Relaxed structures from a DFT study of interstitial C near the interface of Si4O5N2 on Si(001)

They can include metastable forms and reference structures, such as a clean host or a free molecule. Learned potentials proposed many of the starting structures, and made any amorphous part.

A periodic cell (CH6N22O54Si154, charge -2), relaxed in HSE06:
237
Lattice="11.5491 0 0 0 11.5491 0 -0.5436 -0.5228 28.8671" pbc="T T T"
O 10.924 7.267 0.164
O 3.339 11.344 0.411
Si 9.402 3.789 0.546
O 0.262 11.268 0.455
O 5.116 6.035 0.596
Si 10.205 11.402 0.609
Si 5.016 3.309 0.708
Si 4.493 7.527 0.713
Si 4.947 11.26 0.689
Si 1.791 0.347 0.812
Si 9.49 7.423 1.022
Si 2.2 7.468 1.165
C 1.756 3.637 1.591
Si 9.525 1.787 1.895
O 5.525 8.069 1.857
Si 5.353 5.198 2.025
Si 9.521 9.542 2.03
Si 5.399 1.532 2.12
Si 1.732 5.334 2.243
Si 9.381 5.476 2.224
Si 1.794 9.574 2.23
Si 5.497 9.648 2.338
Si 1.714 2.032 2.464
Si 7.506 1.745 3.27
Si 7.34 5.557 3.376
Si 7.579 9.611 3.431
Si 11.335 5.574 3.544
Si 11.384 9.44 3.505
Si 11.248 1.8 3.568
Si 3.623 5.578 3.601
Si 3.652 1.712 3.694
Si 3.591 9.549 3.712
Si 7.461 7.562 4.714
Si 7.538 -0.073 4.821
Si 7.461 3.647 4.762
Si 11.299 3.693 4.94
Si 3.679 7.541 4.915
Si 11.307 7.527 4.863
Si 11.304 11.379 4.851
Si 3.698 3.677 4.969
Si 3.625 11.408 5.063
Si 9.354 3.699 6.228
Si 1.706 7.533 6.21
Si 5.62 7.549 6.215
Si 9.359 7.531 6.172
Si 5.63 11.399 6.24
Si 9.416 11.414 6.23
Si 1.715 3.677 6.259
Si 5.627 3.668 6.265
Si 1.646 11.421 6.267
Si 5.61 1.745 7.611
Si 1.701 1.769 7.623
Si 9.414 1.772 7.6
Si 1.72 5.624 7.594
Si 5.628 5.625 7.586
Si 9.378 5.633 7.58
Si 1.688 9.47 7.555
Si 5.612 9.47 7.582
Si 9.382 9.464 7.551
Si 3.659 1.743 8.929
Si 3.673 5.63 8.932
Si 11.33 5.629 8.94
Si 3.631 9.488 8.882
Si 11.327 9.482 8.909
Si 7.508 1.74 8.975
Si 11.341 1.77 8.967
Si 7.504 5.633 8.989
Si 7.506 9.48 8.962
Si -0.194 -0.168 10.321
Si 3.646 -0.176 10.293
Si -0.192 3.69 10.299
Si 3.669 3.669 10.265
Si 7.503 3.673 10.292
Si -0.192 7.587 10.279
Si 3.642 7.595 10.266
Si 7.509 7.576 10.32
Si 7.503 -0.167 10.356
Si 9.424 3.641 11.622
Si 1.757 3.655 11.636
Si 5.58 3.679 11.636
Si 9.453 7.607 11.641
Si 5.558 7.66 11.628
Si 1.749 -0.176 11.69
Si 5.543 -0.164 11.682
Si 9.445 -0.157 11.698
Si 1.73 7.561 11.659
Si 9.475 5.612 12.842
Si 5.523 5.69 12.847
Si 5.552 1.757 13.025
Si 1.75 5.587 12.959
Si 1.739 1.754 13.057
Si 9.438 1.762 13.059
Si 1.791 9.461 13.085
Si 5.603 9.52 13.125
Si 9.443 9.492 13.084
Si 7.505 5.78 14.028
Si -0.216 5.444 14.242
Si 3.689 5.667 14.308
Si -0.188 1.715 14.435
Si 7.477 1.726 14.379
Si 3.665 1.811 14.437
Si -0.16 9.425 14.408
Si 3.7 9.452 14.53
Si 7.553 9.621 14.517
Si 7.332 3.867 15.271
Si -0.123 7.364 15.527
Si 7.531 7.541 15.585
Si 3.613 3.806 15.744
Si -0.188 -0.222 15.808
Si 3.727 -0.105 15.808
Si -0.258 3.623 15.818
Si 3.741 7.464 15.867
Si 7.631 -0.015 16.045
Si 9.078 3.87 16.721
Si 5.63 4.447 16.785
Si 9.488 7.073 16.767
Si 5.79 6.795 16.949
Si 1.695 6.876 16.913
Si 1.745 0.196 17.012
H 1.731 1.695 17.014
Si 1.704 4.376 17.048
Si 5.588 -0.045 17.277
N 9.296 5.425 17.416
Si 9.687 -0.026 17.483
O 8.315 2.749 17.725
O 1.406 7.844 18.216
O 5.386 10.119 18.194
O 6.061 3.95 18.327
N 5.66 1.357 18.364
N 9.771 7.632 18.401
O 9.487 10.231 18.443
O 1.97 3.715 18.534
O 6.301 6.97 18.505
O 10.239 1.118 18.556
Si 6.92 2.593 18.559
Si 9.707 6.011 18.948
Si 1.855 -0.046 19.341
Si 9.399 8.937 19.406
O 11.142 5.457 19.458
Si 4.452 9.953 19.535
N 3.575 -0.095 19.564
O 3.444 8.677 19.555
Si 4.557 1.331 19.721
Si 1.838 8.378 19.671
N 1.057 1.491 19.944
Si 7.154 7.067 19.886
O 7.447 2.3 20.049
Si 1.932 3.045 20.011
N 7.815 8.671 20.003
N 1.213 9.992 20.031
Si 10.882 1.317 20.055
N 8.499 5.933 20.13
N 3.504 2.524 20.516
O 1.388 7.107 20.659
O 10.401 9.02 20.728
O 7.598 -0.299 20.796
Si 0.46 5.719 20.811
O 5.438 9.728 20.794
O 10.636 -0.024 20.905
O 10.177 2.477 20.945
H 6.152 6.848 20.93
O 1.338 4.305 20.953
Si 7.041 9.754 21.063
N 5.399 1.154 21.245
Si 7.078 1.191 21.188
Si -0.072 10.178 21.166
Si 9.035 5.675 21.745
H 2.924 0.51 22.009
Si 3.921 1.582 21.996
N 10.769 5.929 22.015
O 8.672 4.174 22.22
Si 9.269 2.679 22.304
O 7.985 1.684 22.428
O 8.102 6.73 22.543
O 7.353 9.296 22.59
O 0.572 10.334 22.645
Si 7.253 7.853 23.333
O 5.662 7.51 23.372
O 4.085 1.971 23.55
O 10.136 2.452 23.63
H 1.227 4.785 23.728
Si 10.982 6.253 23.706
O 10.794 7.827 24.07
Si 1.031 10.888 24.133
O 2.545 -0.073 24.267
H 7.175 4.393 24.323
N 0.888 5.569 24.268
O 3.267 8.136 24.346
O 9.673 5.6 24.415
O 0.063 0.55 24.547
Si 4.742 7.556 24.71
Si 3.636 1.005 24.824
N 7.858 7.792 24.927
Si 10.543 1.672 24.998
N 7.171 5.012 25.117
N 0.905 9.51 25.127
O 4.672 6.053 25.336
Si 8.433 6.135 25.314
O 4.905 0.223 25.439
Si 10.933 8.787 25.388
O 9.816 9.936 25.544
Si 2.234 8.542 25.555
O 9.281 0.929 25.69
O 3.049 2.042 25.883
Si 1.384 5.599 25.93
N 5.397 8.621 25.882
O -0.393 2.756 26.001
N 7.282 10.575 26.045
Si 5.809 5.176 26.127
Si 7.078 8.855 26.069
O 2.556 4.524 26.194
O 1.854 7.116 26.211
Si 8.905 11.038 26.337
O 2.991 9.43 26.65
Si 5.919 -0.092 26.696
N 5.196 3.69 26.691
O 10.94 7.896 26.721
Si 3.498 3.333 26.785
N 8.922 6.169 26.931
N 0.067 5.257 26.984
Si 4.454 9.101 27.236
O 6.442 1.305 27.311
Si -0.148 3.571 27.413
O 6.347 6.044 27.396
Si 10.516 6.491 27.435
O 7.505 8.381 27.562
Si 6.088 2.779 27.941
N 5.123 10.523 27.935
O 9.125 11.03 27.935
Si 7.679 6.794 27.95
O 10.057 3.453 28.332
O 4.285 7.889 28.267
N 3.167 2.94 28.4
O 1.184 1.023 28.485
O 7.506 3.377 28.468
H 1.237 7.069 28.62
Si 1.489 2.611 28.763

A periodic cell (CH6N22O54Si154, charge +2), relaxed in HSE06:
237
Lattice="11.5491 0 0 0 11.5491 0 -0.5436 -0.5228 28.8671" pbc="T T T"
O 11.244 7.39 0.213
O 3.244 11.265 0.315
O 0.356 11.36 0.26
Si 9.364 3.827 0.549
C 2.568 6.754 0.537
Si 10.266 11.465 0.486
Si 2.268 3.422 0.605
O 5.301 6.022 0.605
Si 4.359 7.328 0.558
Si 4.894 11.205 0.614
Si 5.253 3.265 0.834
Si 9.514 7.504 1.067
Si 1.16 7.704 1.095
Si 1.79 11.348 1.079
Si 9.567 1.805 1.829
O 4.843 8.03 1.92
Si 5.572 5.22 2.047
Si 2.075 5.422 1.963
Si 9.498 9.648 1.978
Si 5.478 1.414 2.116
Si 1.843 1.782 2.243
Si 9.473 5.519 2.2
Si 5.315 9.581 2.261
Si 1.597 9.513 2.484
Si 7.573 1.697 3.249
Si 7.469 9.56 3.315
Si 11.355 1.917 3.41
Si 7.476 5.604 3.421
Si -0.028 5.702 3.352
Si 3.709 1.715 3.627
Si 3.779 5.58 3.565
Si 11.172 9.592 3.646
Si 3.568 9.563 3.786
Si 7.525 3.632 4.719
Si 7.491 7.593 4.716
Si 11.448 3.793 4.81
Si 11.347 7.571 4.837
Si 7.519 11.426 4.759
Si 11.298 0.023 4.866
Si 3.721 3.675 4.919
Si 3.676 7.525 4.921
Si 3.558 -0.081 5.071
Si 9.451 3.743 6.123
Si 9.388 -0.085 6.201
Si 1.769 3.715 6.239
Si 5.669 3.678 6.208
Si 9.393 7.545 6.151
Si 1.719 7.557 6.223
Si 5.634 7.564 6.201
Si 5.615 11.411 6.195
Si 1.616 -0.073 6.303
Si 9.413 5.64 7.543
Si 9.439 9.499 7.515
Si 1.708 1.824 7.636
Si 5.621 1.765 7.571
Si 9.437 1.83 7.553
Si 1.735 5.645 7.596
Si 5.642 5.628 7.553
Si 1.699 9.503 7.559
Si 5.615 9.493 7.558
Si 3.681 1.776 8.916
Si 7.525 1.789 8.934
Si 3.696 5.649 8.921
Si 7.526 5.644 8.949
Si 11.343 5.642 8.935
Si 3.648 9.514 8.877
Si 7.536 9.508 8.914
Si 11.346 9.503 8.916
Si 11.34 1.798 8.961
Si -0.177 -0.142 10.316
Si 3.663 -0.145 10.282
Si 7.533 -0.135 10.312
Si -0.191 3.709 10.302
Si 3.684 3.694 10.262
Si 7.509 3.7 10.278
Si -0.178 7.6 10.276
Si 3.661 7.613 10.255
Si 7.531 7.598 10.278
Si 1.767 3.67 11.632
Si 5.593 3.704 11.633
Si 9.425 3.66 11.621
Si 9.46 7.622 11.629
Si 5.584 7.679 11.606
Si 1.767 -0.153 11.685
Si 5.573 -0.138 11.656
Si 9.456 -0.137 11.685
Si 1.748 7.573 11.652
Si 9.479 5.631 12.842
Si 5.537 5.714 12.842
Si 5.569 1.776 13.014
Si 1.758 5.601 12.957
Si 1.752 1.771 13.059
Si 9.445 1.778 13.057
Si 1.809 9.476 13.074
Si 5.624 9.542 13.104
Si 9.451 9.509 13.073
Si 7.513 5.794 14.037
Si -0.21 5.453 14.243
Si 3.7 5.685 14.302
Si -0.178 1.725 14.437
Si 7.484 1.739 14.38
Si 3.683 1.824 14.434
Si -0.146 9.432 14.392
Si 3.721 9.47 14.52
Si 7.56 9.639 14.513
Si 7.337 3.877 15.279
Si -0.116 7.376 15.524
Si 7.534 7.559 15.586
Si 3.626 3.821 15.738
Si -0.173 -0.224 15.8
Si 3.747 -0.092 15.81
Si -0.254 3.632 15.826
Si 3.751 7.48 15.863
Si 7.629 -0.001 16.05
Si 9.078 3.874 16.74
Si 5.637 4.455 16.797
Si 9.492 7.089 16.767
Si 1.703 6.887 16.914
Si 1.76 0.201 17.01
H 1.74 1.701 16.998
Si 5.794 6.806 16.955
Si 1.718 4.385 17.051
Si 5.59 -0.034 17.311
N 9.301 5.439 17.413
Si 9.691 -0.03 17.465
O 8.313 2.763 17.753
O 1.408 7.843 18.222
O 5.382 10.127 18.218
O 6.057 3.953 18.336
N 5.663 1.355 18.416
N 9.767 7.648 18.403
O 9.467 10.247 18.447
O 10.263 1.122 18.517
O 1.994 3.727 18.537
O 6.3 6.982 18.513
Si 6.919 2.6 18.591
Si 9.714 6.025 18.943
Si 1.868 -0.037 19.345
Si 9.393 8.953 19.411
O 11.144 5.468 19.46
N 3.58 -0.09 19.611
O 3.441 8.681 19.569
Si 4.45 9.954 19.56
Si 1.836 8.385 19.674
Si 4.559 1.334 19.778
N 1.069 1.502 19.933
Si 7.156 7.074 19.887
Si 10.894 1.331 20.014
Si 1.945 3.053 20.013
N 7.817 8.673 20.029
N 1.211 10.002 20.034
O 7.434 2.301 20.087
N 8.508 5.943 20.134
N 3.504 2.537 20.561
O 1.381 7.119 20.674
O 10.393 9.042 20.74
Si 0.477 5.719 20.799
O 5.429 9.714 20.826
O 7.58 -0.309 20.858
O 10.636 0.007 20.893
O 10.17 2.501 20.881
O 1.351 4.314 20.96
H 6.178 6.842 20.955
Si 7.03 9.739 21.091
Si -0.079 10.205 21.148
Si 7.067 1.189 21.227
N 5.388 1.173 21.326
Si 9.053 5.649 21.723
N 10.787 5.886 22.029
H 2.913 0.546 22.083
Si 3.905 1.623 22.054
Si 9.279 2.668 22.241
O 8.684 4.164 22.234
O 8.007 1.678 22.448
O 8.164 6.672 22.616
O 7.33 9.242 22.626
O 0.554 10.377 22.65
Si 7.274 7.794 23.337
O 5.697 7.382 23.411
O 10.199 2.421 23.545
O 4.008 2.032 23.638
H 1.394 4.83 23.633
Si 11.007 6.156 23.706
O 10.821 7.727 24.116
Si 1.034 10.894 24.125
O 2.531 -0.053 24.346
N 0.923 5.453 24.275
O 3.286 8.021 24.349
H 7.216 4.324 24.429
O 9.74 5.52 24.518
O 0.065 0.526 24.643
Si 4.764 7.455 24.719
Si 3.62 1.027 24.886
Si 10.491 1.641 24.913
N 7.872 7.728 24.962
N 0.927 9.474 25.084
N 7.226 4.924 25.242
Si 8.469 6.089 25.338
Si 10.957 8.772 25.341
O 4.912 0.217 25.438
O 4.697 5.98 25.426
Si 2.234 8.482 25.51
O 9.815 9.893 25.494
O 9.206 0.899 25.57
Si 1.439 5.528 25.902
N 5.404 8.541 25.894
O 10.982 2.756 25.977
N 7.27 10.519 26.037
O 3.098 1.953 26.113
Si 7.08 8.803 26.067
Si 5.843 5.123 26.214
O 1.85 7.061 26.221
Si 8.893 11.012 26.236
O 2.561 4.469 26.387
O 2.975 9.37 26.624
Si 5.914 -0.141 26.668
N 5.181 3.658 26.822
O 11 7.953 26.757
Si 3.485 3.271 26.986
N 0.093 5.232 26.973
N 8.999 6.189 26.992
Si 4.431 9.029 27.199
O 6.463 1.229 27.341
Si -0.347 3.588 27.319
Si 10.603 6.515 27.347
O 6.426 6.018 27.47
O 7.514 8.386 27.592
O 9.179 -0.49 27.84
Si 6.138 2.707 27.939
N 5.087 10.46 27.907
Si 7.742 6.819 27.958
O 0.787 2.813 28.157
O 4.192 7.815 28.245
O 7.525 3.377 28.433
O 9.995 3.647 28.365
H 1.849 5.687 28.48
N 3.261 2.958 28.708

A periodic cell (H6N22O54Si154), relaxed in r2SCAN:
236
Lattice="11.5491 0 0 0 11.5491 0 -0.5436 -0.5228 28.8671" pbc="T T T"
O 10.918 7.284 0.14
Si 2.02 3.82 0.263
O 0.383 11.234 0.332
O 3.257 11.263 0.367
Si 9.364 3.785 0.538
Si 10.295 11.358 0.544
O 5.174 6.037 0.559
Si 4.568 7.535 0.634
Si 4.909 11.248 0.637
Si 5.079 3.323 0.728
O 1.522 2.469 1.007
Si 9.474 7.416 0.99
Si 2.27 7.53 1.007
Si 1.812 11.16 1.188
Si 9.532 1.741 1.827
O 5.539 8.071 1.826
Si 5.444 5.223 2.001
Si 1.776 5.492 2
Si 9.532 9.53 1.984
Si 5.396 1.505 2.076
Si 9.376 5.471 2.192
Si 5.519 9.656 2.293
Si 1.675 1.56 2.375
Si 1.8 9.275 2.429
Si 7.515 1.711 3.23
Si 11.385 5.517 3.412
Si 7.377 5.566 3.382
Si 7.594 9.62 3.403
Si 11.231 1.766 3.527
Si 3.63 5.55 3.479
Si 11.308 9.394 3.544
Si 3.637 1.738 3.613
Si 3.679 9.539 3.752
Si 7.467 3.627 4.723
Si 7.473 7.567 4.696
Si 7.534 -0.079 4.805
Si 11.326 7.438 4.829
Si 3.667 3.688 4.907
Si 11.342 3.677 4.873
Si 3.68 7.485 4.879
Si 11.299 11.364 4.854
Si 3.601 11.444 5.035
Si 9.373 7.493 6.144
Si 1.718 3.669 6.239
Si 5.615 3.658 6.208
Si 9.378 3.685 6.17
Si 1.714 7.506 6.192
Si 5.621 7.522 6.187
Si 5.616 11.409 6.215
Si 9.406 11.402 6.223
Si 1.641 11.411 6.266
Si 1.689 9.449 7.541
Si 9.397 9.439 7.526
Si 5.59 9.46 7.545
Si 1.702 1.765 7.615
Si 5.601 1.751 7.588
Si 9.426 1.773 7.575
Si 1.722 5.608 7.589
Si 5.626 5.603 7.562
Si 9.384 5.604 7.558
Si 3.659 1.74 8.923
Si 7.51 1.746 8.946
Si 3.677 5.617 8.925
Si 11.33 5.618 8.933
Si 3.628 9.476 8.875
Si 7.5 9.466 8.923
Si 11.33 9.47 8.902
Si 11.342 1.767 8.96
Si 7.505 5.613 8.967
Si -0.192 -0.174 10.312
Si 3.644 -0.181 10.285
Si 7.504 -0.173 10.323
Si -0.193 3.683 10.299
Si 3.669 3.663 10.267
Si 7.502 3.665 10.286
Si -0.193 7.577 10.277
Si 3.643 7.584 10.263
Si 7.504 7.567 10.297
Si 9.421 3.636 11.624
Si 1.756 3.651 11.64
Si 5.581 3.675 11.638
Si 9.446 7.602 11.636
Si 5.561 7.652 11.625
Si 1.749 -0.178 11.688
Si 5.549 -0.167 11.668
Si 9.44 -0.162 11.685
Si 1.73 7.557 11.663
Si 9.468 5.609 12.846
Si 5.523 5.686 12.856
Si 5.553 1.75 13.026
Si 1.746 5.582 12.966
Si 1.738 1.749 13.064
Si 9.434 1.754 13.061
Si 1.791 9.463 13.09
Si 5.605 9.521 13.121
Si 9.44 9.493 13.083
Si 7.504 5.774 14.046
Si -0.223 5.441 14.25
Si 3.685 5.667 14.317
Si -0.19 1.71 14.446
Si 7.474 1.722 14.389
Si 3.667 1.81 14.445
Si -0.163 9.43 14.416
Si 3.705 9.462 14.537
Si 7.55 9.628 14.524
Si 7.325 3.858 15.29
Si -0.127 7.367 15.53
Si 7.524 7.55 15.594
Si -0.184 -0.221 15.832
Si 3.74 -0.098 15.829
Si -0.262 3.618 15.835
Si 3.613 3.806 15.76
Si 3.733 7.472 15.875
Si 7.634 -0.01 16.07
Si 9.072 3.864 16.743
Si 5.628 4.446 16.814
Si 9.485 7.087 16.775
Si 1.685 6.883 16.929
Si 1.755 0.187 17.038
H 1.74 1.686 17.045
Si 5.779 6.801 16.956
Si 1.703 4.374 17.071
Si 5.596 -0.035 17.316
N 9.283 5.432 17.412
Si 9.693 -0.011 17.515
O 8.319 2.761 17.775
O 1.383 7.86 18.224
O 5.379 10.118 18.216
N 5.677 1.352 18.434
O 6.06 3.96 18.36
N 9.774 7.636 18.414
O 6.282 6.989 18.512
O 9.499 10.244 18.477
O 10.237 1.141 18.591
Si 6.926 2.607 18.618
O 1.979 3.711 18.557
Si 9.699 6.008 18.947
Si 1.86 -0.043 19.372
Si 9.401 8.938 19.425
O 11.134 5.44 19.45
N 3.579 -0.092 19.62
O 3.434 8.675 19.57
Si 4.446 9.95 19.559
Si 1.824 8.383 19.683
Si 4.565 1.331 19.791
Si 7.139 7.075 19.89
N 1.059 1.491 19.98
Si 1.935 3.045 20.039
N 7.811 8.676 20.016
Si 10.882 1.329 20.093
O 7.449 2.335 20.118
N 8.48 5.926 20.124
N 1.201 9.995 20.051
N 3.505 2.537 20.567
O 1.37 7.106 20.668
O 7.591 -0.279 20.81
Si 0.45 5.712 20.805
O 10.392 9.013 20.762
O 5.434 9.727 20.82
O 10.615 -0.018 20.934
H 6.146 6.852 20.941
O 10.206 2.493 21.012
O 1.332 4.306 20.977
Si 7.04 9.769 21.07
Si 7.09 1.209 21.25
Si -0.085 10.184 21.181
N 5.404 1.182 21.339
Si 9.015 5.662 21.731
N 10.748 5.908 22.006
H 2.938 0.534 22.082
Si 3.913 1.626 22.064
O 8.644 4.176 22.253
Si 9.287 2.698 22.363
O 8.03 1.666 22.49
O 8.107 6.722 22.557
O 7.355 9.309 22.604
O 0.574 10.358 22.662
Si 7.253 7.857 23.318
O 5.66 7.491 23.357
O 3.995 2.058 23.632
O 10.152 2.55 23.723
H 1.278 4.83 23.67
Si 10.965 6.239 23.683
O 10.79 7.822 24.036
Si 1.024 10.911 24.142
N 0.878 5.558 24.249
O 2.536 -0.056 24.341
H 7.106 4.433 24.283
O 3.245 8.149 24.324
O 9.677 5.594 24.446
O 0.065 0.582 24.569
Si 4.724 7.567 24.674
Si 3.609 1.042 24.884
N 7.855 7.793 24.921
Si 10.576 1.715 25.05
N 7.133 5.002 25.118
N 0.884 9.524 25.128
O 4.62 6.073 25.34
Si 8.406 6.127 25.3
Si 10.906 8.803 25.333
O 4.924 0.268 25.42
O 9.8 9.972 25.442
Si 2.21 8.55 25.532
O 9.298 0.983 25.736
N 5.395 8.657 25.826
Si 1.356 5.611 25.901
Si 7.078 8.869 26.042
N 7.291 10.594 26.045
O 3.046 1.981 26.072
O -0.277 2.7 26.136
Si 5.761 5.186 26.115
O 1.833 7.124 26.202
O 2.489 4.505 26.252
Si 8.922 11.054 26.291
O 2.97 9.426 26.643
Si 5.929 -0.064 26.669
N 5.135 3.705 26.72
O 10.875 7.942 26.696
Si 3.437 3.348 26.884
N 8.878 6.164 26.93
N 0.023 5.303 26.952
Si 4.456 9.126 27.173
O 6.469 1.321 27.307
O 6.305 6.053 27.386
Si 10.467 6.531 27.397
Si -0.155 3.655 27.465
O 7.469 8.398 27.555
Si 6.086 2.794 27.904
Si 7.636 6.806 27.934
N 5.085 10.56 27.898
O 9.215 10.977 27.885
O 4.356 7.903 28.208
O 7.493 3.415 28.438
O 10.063 3.467 28.378
H 1.195 7.301 28.533
N 3.106 3.104 28.57
